Calculated properties

Crystal, Space group, Case, Method, Remark, Result
Ga4AgCu (001), "P4/mmm, #123", "terminated by half a layer of Ag, with 2 Ga beneath", r2SCAN, -, work function φ 3.99 eV
W2C, "P-31m, #162", isolated Ru solute atom, r2SCAN, it replaces W, ΔH_sol at saturation 0.62 eV; solute relaxation volume -0.8 Å³ per solute atom
ZnMgLa2Te5, "Cmc21, #36", "Zr substituting for La, 4a (0, 0.13, 0.38)", r2SCAN+rVV10 with HSE06 band edges, -, (0/+1) defect level above the top of the valence band 0.98 eV; (0/+1) defect level below the bottom of the conduction band 0.39 eV
half-Heusler AlLiGe, -, Al vacancy defect, r2SCAN with HSE06 band edges, further charges may be stable, "E_ZPL (hole capture, initial charge -2) 0.21 eV; structural relaxation energy after a defect of charge -2 captures a hole 0.09 eV"
ordered Ga0.875Al0.125P, "F-43m, #216", "Cr substituting for Ga, 4a site (0, 0, 0), most favorable growth conditions for the defect", r2SCAN with HSE06 band edges, -, formation energy in the +1 charge state with the Fermi level at the valence band maximum 0.92 eV; formation energy in the 0 charge state with the Fermi level at the valence band maximum 1.41 eV; formation energy in the -1 charge state with the Fermi level at the valence band maximum 2.74 eV; formation energy in the -2 charge state with the Fermi level at the valence band maximum 4.71 eV
Cd4Te3Se, P-43m, "Cd vacancy, in the growth that favours it most", r2SCAN+rVV10 with HSE06 band edges, -, formation energy in the +3 charge state with the Fermi level at the valence band maximum 2.12 eV; formation energy in the +2 charge state with the Fermi level at the valence band maximum 1.68 eV; formation energy in the +1 charge state with the Fermi level at the valence band maximum 2.30 eV; formation energy in the 0 charge state with the Fermi level at the valence band maximum 1.98 eV; formation energy in the -1 charge state with the Fermi level at the valence band maximum 2.19 eV; formation energy in the -2 charge state with the Fermi level at the valence band maximum 2.88 eV
Ir2S3, "Pbcn, #60", Cu interstitial defect, r2SCAN with HSE06 band edges, -, (0/+1) defect level above the top of the valence band 1.73 eV; (0/+1) defect level below the bottom of the conduction band 0.05 eV
CdHoCsTe3, "Cmcm, #63", Ho vacancy defect, r2SCAN+rVV10 with HSE06 band edges, further charges may be stable, zero-phonon transition energy for electron capture by the q = -2 defect 1.07 eV; structural relaxation energy after a defect of charge -2 captures an electron 0.31 eV; mean phonon energy ħω for electron capture at q = -2 13 meV; lower limit on the Huang–Rhys factor for electron capture by a center of charge -2 24.5; classical CC-diagram barrier to nonradiative electron trapping by a defect of charge -2 0.45 eV; luminescence band maximum for radiative capture of an electron by the defect with charge -2 0.75 eV
hexagonal La2O3, -, Ge-H pair (Ge_{La}–H_{i}), r2SCAN, -, "binding energy ((Ge_{La}–H_{i})^+2 from Ge_{La}^+1 + H_{i}^+1, positive if bound) 0.74 eV"
SnMgCu2Te4 (110), "I-4, #82", "terminated by half a layer of Te, with Te and CuSn beneath, from the bulk band edges", HSE06, -, ionisation energy 5.25 eV
Zr8N7 (100), "C2/m, #12", "terminated by half a layer of N, with 4 Zr beneath", r2SCAN, -, surface energy per unit area 2.54 J m⁻²
NiV2O6·4H2O (100), "C2/c, #15", "O-terminated, with VH beneath, from the bulk band edges", HSE06, -, CBM depth below vacuum 3.98 eV